- NH3 adsorbed on fluorinated monoclinic HfO2(001) with 7.6 bridging F per nm², intact molecule, surface coverage 0.95 nm^-2: r2SCAN+rVV10 (remark: one of several forms of this termination; the surface is metastable, as it has a lower form) E_def,surf 0.26 eV, adsorbate preparation energy 0.01 eV, adsorbate-slab interaction energy, excluding deformation energies -1.86 eV, E_ads,nl (nonlocal dispersion part of the adsorption energy) -0.16 eV, change in zero-point energy upon adsorption 0.13 eV, highest harmonic wavenumber of the adsorbate 3567 cm-1
- SiCl4 adsorbed on chlorinated α-Al2O3(0001), with 5.1 terminal Cl and 5.1 bridging OH per nm², intact molecule, surface coverage 0.73 nm^-2: r2SCAN+rVV10 E_def,surf 0.00 eV, adsorbate preparation energy 0.00 eV, adsorbate-slab interaction energy, excluding deformation energies -0.23 eV, E_ads,nl (nonlocal dispersion part of the adsorption energy) -0.19 eV, change in zero-point energy upon adsorption 0.01 eV, highest harmonic wavenumber of the adsorbate 615 cm-1
- Si(100)-(2×1) with one F on each dimer atom and adsorbed H2O, intact molecule, surface coverage 0.85 nm^-2: r2SCAN+rVV10 E_def,surf 0.02 eV, adsorbate preparation energy 0.01 eV, adsorbate-slab interaction energy, excluding deformation energies -0.63 eV, E_ads,nl (nonlocal dispersion part of the adsorption energy) -0.13 eV, change in zero-point energy upon adsorption 0.07 eV, highest harmonic wavenumber of the adsorbate 3831 cm-1
- PF3-adsorbed α-cristobalite SiO2 (101) surface, 4.9 single silanol groups/nm², intact molecule, surface coverage 0.61 nm^-2: r2SCAN+rVV10 E_def,surf 0.03 eV, adsorbate preparation energy 0.01 eV, adsorbate-slab interaction energy, excluding deformation energies -0.37 eV, E_ads,nl (nonlocal dispersion part of the adsorption energy) -0.14 eV, change in zero-point energy upon adsorption 0.02 eV, highest harmonic wavenumber of the adsorbate 864 cm-1